DFT results

According to r2SCAN, rhombohedral Ir1 Np3 O12 Rb2 in R-3m has a magnetization M of 0.00 Bohr magnetons per atom.